Calculated properties

* a-InGaZnO<sub>4</sub> at a low density of 4.75 g/cm³, O atom (of a hydroxyl; neighbours Zn at 2.21 Å (which has 4 O), In at 2.26 Å (6 O), In at 2.43 Å (6 O); H at 0.973 Å; 0.97 Å from the defect) at interstitial H (charge +1; as a hydroxyl; nearest metals Zn at 2.6 Å, In at 2.6 Å, In at 2.7 Å, Ga at 3.3 Å and Ga at 3.6 Å), 1 eV line broadening, absolute energy scale set by the measured peak of ZnO: r²SCAN with half a core hole (remark: not checked against measurements; a learned potential made the glass; includes a lasting rearrangement of the glass) O K-edge absorption intensity at the top of peak 1 of 2 (as a cross section) 1.32 Mb, O K-edge XANES peak height (absolute cross section, 2nd of 2 peaks) 0.49 Mb